DFT results

Calculations on K8Se3S (Pm-3m, no. 221) with HSEsol (remark: doubtful: it includes the strain energy of another functional's geometry) yield a formation energy referenced to the Fm-3m phases of K2S and K2Se of 2.257 meV per atom. Calculations on rock-salt strontium monoselenide (Fm-3m, no. 225) (ε_[001] = +1.5%, uniaxial) with PBEsol on HSE06 bands with spin–orbit coupling yield an isotropically averaged electron mobility μe at 300 K of 51.08 cm² V⁻¹ s⁻¹, an electron mobility along the stress direction at 300 K of 52.21 cm² V⁻¹ s⁻¹ and an electron mobility μe at 300 K averaged over directions normal to the stress axis of 50.51 cm² V⁻¹ s⁻¹. Calculations on CsNa3Cl4 (Pm-3m, no. 221) with LDA yield a shear modulus (VRH average) of 10.73 GPa, a Hill-averaged Young's modulus of 28.00 GPa, a maximum phonon frequency at Γ (simulation cell) of 247.6 cm⁻¹, a Poisson's ratio (Hill) of 0.304, a longitudinal sound speed in the polycrystalline material of 3.836 km s⁻¹ and a transverse elastic wave velocity in the polycrystal of 2.034 km s⁻¹. Calculations on MgZnO2 (R3m, no. 160) (ε_[11-20] = +0.75%, uniaxial) with PET-OMat-S (machine-learned potential) yield a mean atomic volume of 12 Å^3/atom.